TiZrSe4 (P2/m) (-1% biaxial strain in the (100) plane) was studied in PBE+D3(BJ), where its DOS within ~0.2 eV of EF equals 0.229 states/eV per atom, its strain energy Es equals 1.970 meV atom⁻¹ and its average in-plane stress (σxx + σyy)/2 (tensile > 0) equals -1.318 GPa. AlInMgO4 (Imma) (+2% uniaxial strain along [001]) was studied in PBEsol, where its electron effective mass equals 0.30 m0. Within rigid-ion Morse (force field), Zr2SrBaO6 (Amm2) (+1% uniaxial strain along [001], other dimensions held) (remark: doubtful) is found to have a strain energy Es of 1.388 meV atom⁻¹ and a σ (uniaxial, tension positive) of 3.011 GPa. MgZnO2 (P3m1) (+3% uniaxial strain along [11-20]) was studied in MACE-MPA-0 (machine-learned potential), where its strain energy Es equals 3.896 meV atom⁻¹ and its σ (uniaxial, tension positive) equals 3.305 GPa. Within r²SCAN, PdRuGe (P4/nmm) is found to have a DOS within ~0.2 eV of EF of 0.721 states/eV per atom and a spin polarization near the Fermi level of -24.68 %. Mg2SiGeO6 (R3) was studied in PBE, where its density equals 4.258 g cm⁻³, its mean nearest-neighbour distance equals 1.867 angstrom, its unit cell dimension a equals 4.902 angstrom, its c-axis length equals 13.79 angstrom and its mean Si-site bond distance (CN = 6) equals 1.823 angstrom. BiSe3 (P4/mmm) was studied in LDA (remark: doubtful), where its DOS within ~0.2 eV of EF equals 0.619 states/eV per atom and its mean Fermi velocity ⟨vF⟩ equals 9.118 10⁵ m/s. NiRu3Al3 (Cm) (on the lattice of NiCu3Al3) was studied in PBEsol, where its DOS within ~0.2 eV of EF equals 0.683 states/eV per atom.